A neutral Zr vacancy in Hf3Zr3TaN8 (R-3m) (30-atom cell, from the pure elements) was studied in vdW-DF-cx (remark: doubtful: it includes the strain energy of another functional's geometry), where its E_form equals 3.81 eV.
Within WC, Fe2PtB2 (iron platinum boride) (P4/mbm) is found to have a density of states within about 0.4 eV of the Fermi energy of 0.775 states/eV per atom, a spin polarization near the Fermi level of -30.96 % and a largest local spin magnetic moment μ_spin of 2.049 Bohr magnetons.
TaW3Mo (Fmm2) was studied in HSE06 hybrid DFT, where its computed E_gap equals 0.00 eV.
In3Al2N3P2 (Cm) was studied in PET-MAD-S 1.6 (machine-learned potential), where its K0 equals 113 GPa.
Within DFT (PBEsol), the (11-20) facet of KPtO6I (P312) (5.2 Å thick film) is found to have an EA of 4.94 eV.
Within DFT-LDA, the (001) facet of Li9BiSb2 (lithium bismuth antimonide) (Immm) (6.9 Å thick film) is found to have an EA of 3.70 eV.
A neutral oxygen vacancy defect (Vac_O) (site 2 of 2) in orthorhombic perovskite ScCrO3 (40-site supercell) was studied in r2SCAN meta-GGA (remark: not the ground state), where its total spin magnetic moment of the cell equals 24 Bohr magnetons and its largest local spin magnetic moment μ_spin equals 2.583 Bohr magnetons.
intermetallic LaY2In3 (P4/mmm) was studied in r2SCAN meta-GGA, where its density of states within about 0.4 eV of the Fermi energy equals 0.558 states/eV per atom.
The (110) surface of VMo (Fd-3m) (17.2 Å film) was studied in PET-OMAD-S (machine-learned potential), where its surface energy per unit area equals 2.91 J m⁻².
The (110) facet of CoNiAs (cobalt nickel arsenide) (F-43m) (5.7 Å thick film) was studied in r²SCAN+rVV10, where its vacuum work function equals 4.66 eV.
A lanthanum-on-barium substitution (La_Ba) (14-fold site) in intermetallic Ba5Bi3 (P63/mcm) (site fraction 1/20) was studied in r2SCAN meta-GGA, where its density of states within about 0.4 eV of the Fermi energy equals 0.502 states/eV per atom.
MgHgZn2Se4 (magnesium mercury zinc selenide) (Cm) was studied in SevenNet-l3i5 (machine-learned potential), where its K0 equals 48 GPa.
intermetallic Pt2Cu3 (C2/m) was studied in r2SCAN meta-GGA, where its a-axis lattice constant equals 8.264 Å, its b-axis lattice constant equals 3.789 Å and its c lattice constant equals 5.856 Å.
Within optB88-vdW, the (111) facet of Li2PtH6 (lithium platinum hydride) (Fm-3m) (11.4 Å thick film) (remark: doubtful: it includes the strain energy of another functional's geometry) is found to have a surface energy per unit area of 0.30 J m⁻².
A neutral indium vacancy defect (Vac_In) (site 4 of 6) in In6GaPAs6 (P1) (supercell size: 42 atoms, reference: pure elements) was studied in SOGGA11 (remark: doubtful: it includes the strain energy of another functional's geometry), where its E_form equals 3.54 eV.
The (11-20) facet of CdGaSbSe (R3m) (15.1 Å thick film) was studied in DFT (PBEsol), where its surface energy per unit area equals 0.42 J m⁻².